Computed values

At the binary-encounter-Bethe (BEB) theory on G0W0 levels//ωB97X-D3(BJ) level, gaseous BeF2 (name: beryllium difluoride) (remark: not checked against measurements) shows a σ_ion (total, electron impact, 500 eV) of 2.30 Å² and a σ_ion (total, electron impact, 1000 eV) of 1.47 Å².